reaction MoCp(CO)2(NO)* → Mo(CO)2(NO)* + (Cp)* on Mo(110) precovered with 1.7 (Cp) per nm², slab cell with a surface area of 1.75 nm² by RPBE//rev-vdW-DF2 (remark: the barrier may be too high, as the path starts above the reactants' lowest state) => TS energy vs. gas-phase reactant -0.05 eV
the reaction Ru(PhEt)(chd)* → Ru(PhEt)* + chd* on Ru(0001) precovered with 1.3 PhEt per nm², 1.59 nm² cell, PhEt: ethylbenzene, chd: 1,3-cyclohexadiene by rev-vdW-DF2 (remark: this method missed its lab check on clean surfaces' barriers; the path may rise further; any barrier to entering the layer is left out; only an estimate, as no saddle converged) => TS energy vs. gas-phase reactant -0.39 eV